First-principles data

| formula | space group | method | DOS near E<sub>F</sub> (about ±0.4 eV) [states/eV per atom] |
|---|---|---|---|
| ZnAsS | Pnma | r2SCAN | 0.171 |